Computed values

SiH3BrClF (No. 62)
functional: r2SCAN+D3(BJ)
volume: 18.3 Å³ per atom

Ho2CN2O2 (No. 164), at 20 GPa
functional: r²SCAN
remark: doubtful
mean electron mass: 8.20 electron masses

Y2WMoSn2C (No. 8)
functional: SOGGA
density of states within about 0.2 eV of the Fermi level: 0.368 states/eV per atom

ScTi2MnO6 (No. 146)
functional: SevenNet-l3i5 (machine-learned potential)
remark: without LO-TO splitting
top optical phonon: 490 cm⁻¹

Sc4CoAg2Ga (R-3m)
functional: r²SCAN
density of states within about 0.2 eV of the Fermi level: 0.630 states/eV per atom

Ti6AlGa2N3 (C2/c)
functional: PET-OMat-S (machine-learned potential)
bulk modulus: 138 GPa

Li2S (Pnma)
functional: PET-OMat-S (machine-learned potential)
bulk modulus: 40 GPa
experiment: bulk modulus 137 GPa (anti-PbCl2 type)

LaRuSbO6 (No. 149)
functional: PBE0
net moment: 0.22 μB per atom

VNi5 (No. 12)
functional: r²SCAN
volume: 10.7 Å³ per atom

ordered Hg0.2Zn0.8S0.6Se0.4 (No. 44)
functional: GGA-PBEsol
volume: 21.6 Å³ per atom

RaMoF6 (R-3m)
functional: r²SCAN
lattice constant a: 7.641 Å
lattice constant c: 7.463 Å
density: 5.755 g/cm³
mean distance to the nearest neighbour: 2.074 Å
shortest distance from F to its first shell of neighbours: 1.964 Å
longest distance from F to its first shell of neighbours: 1.964 Å

Sc2Se3 (No. 62)
functional: HSE06
onset of strong absorption (10 per μm): 1.948 eV
reflectance at 589 nm: 34.00 %
refractive index at 589 nm: 3.703
extinction coefficient at 589 nm: 0.569
refractive index at 193 nm: 1.486
extinction coefficient at 193 nm: 2.022

NaHCl2 (Pnnm), +3% uniaxial strain along [010]
functional: GGA-PBEsol
hole mass (harmonic mean over directions): 1.317 m_e
energy relative to the unstrained cell: 1.024 meV/atom
uniaxial stress, positive in tension: 0.575 GPa

MgY2Se4 (No. 39)
functional: B3PW91
calculated band gap: 3.39 eV

In2Ga4AlSb7 (No. 160)
functional: PET-MAD-S 1.6 (machine-learned potential)
bulk modulus: 46 GPa

Mo2TaSe2Te4 (No. 156)
functional: rev-vdW-DF2
energy of formation: -0.43 eV per atom

POF (P21), +3.6% uniaxial strain along [001]
functional: SG4
remark: doubtful: the cell may not be fully relaxed
hole mass (harmonic mean over directions): 1.297 m_e

GdPt3Ge (No. 99)
functional: r²SCAN
net moment: 1.43 μB per atom

Fe5CoPt6 (No. 71)
functional: GGA-PBEsol
lattice constant a: 3.790 Å
lattice constant b: 7.425 Å
lattice constant c: 11.39 Å
density: 15.63 g/cm³
mean distance to the nearest neighbour: 2.645 Å

KCaNb2O6 (No. 65), +4.5% shear strain between [010] and [001]
functional: r²SCAN
mean distance to the nearest neighbour: 2.127 Å
shortest distance from Ca to its first shell of neighbours: 2.604 Å
longest distance from Ca to its first shell of neighbours: 3.030 Å

ordered Mg0.4Zn0.6O (No. 44), -4.5% biaxial strain in the (001) plane, other dimensions held
functional: BLYP
mean electron mass: 0.28 electron masses

V8Ta (No. 139)
functional: MACE-MPA-0 (machine-learned potential)
bulk modulus: 169 GPa

HfTiRhCu3 (No. 99)
functional: LDA
net moment: 0.00 μB per atom

Zr2Pt6B (No. 225)
functional: GGA-PBEsol
volume: 15.4 Å³ per atom

CuGa2Te4 (No. 111)
functional: PET-OMAD-S (machine-learned potential)
energy of formation: -0.21 eV per atom

CaFeCoSiGe (No. 99)
functional: GGA-PBEsol
net moment: 0.18 μB per atom

NaCaTlSi (No. 216)
functional: PET-OMat-S (machine-learned potential)
longitudinal speed of sound in a polycrystal: 3.095 km/s
transverse speed of sound in a polycrystal: 1.418 km/s
elastic Debye temperature: 162.0 K

Ca2Ag7AuP4 (No. 6), +1.2% biaxial strain in the (001) plane
functional: SevenNet-l3i5 (machine-learned potential)
energy relative to the unstrained cell: 1.601 meV/atom
mean in-plane stress, positive in tension: 1.099 GPa

NiAuIn4 (No. 123)
functional: HSE06
remark: doubtful: it includes the strain energy of another functional's geometry
energy of formation: -0.24 eV per atom

alpha-NbPt3
functional: GGA-PBEsol
density of states within about 0.2 eV of the Fermi level: 0.599 states/eV per atom

HfNbPtS6 (No. 156), +2% uniaxial strain along [11-20]
functional: r2SCAN+D3(BJ)
mean transverse strain: -0.515 %

Ru2RhNiAl4 (No. 99)
functional: LDA
density of states within about 0.2 eV of the Fermi level: 0.481 states/eV per atom